First-principles data

| Crystal | Symmetry | Theory | Result |
|---|---|---|---|
| intermetallic RhIrPt<sub>2</sub> | I-4m2, #119 | r2SCAN meta-GGA | colour CIELAB (L*) 91; colour CIELAB (a*) -1; colour CIELAB (b*) 2; colour CIELAB (C*) 2 |
| rubidium neptunium sulfide (Rb<sub>4</sub>Np<sub>3</sub>S<sub>10</sub>) | I4/mmm, #139 | r2SCAN+rVV10 | sizes of spin moments (with spin-orbit coupling, S) 0.15 μB; net spin moment (with spin-orbit coupling) 4.70 μB per formula unit |
| barium lanthanum sulfide (Ba<sub>4</sub>LaS<sub>5</sub>) | I4/m, #87 | r2SCAN+rVV10 | width of hyperbolic range 0.00 eV; mean interband ε2 from 800 to 2500 nm 0.63 |
| CaAuAl | P-62m | r2SCAN meta-GGA | electrons per atom (filled shells, Au 5d) 9.7; band centre from the Fermi level (filled shells, Au 5d) -5.23 eV; electrons per atom (filled shells, Al 3p) 2.7; band centre from the Fermi level (filled shells, Al 3p) -2.76 eV |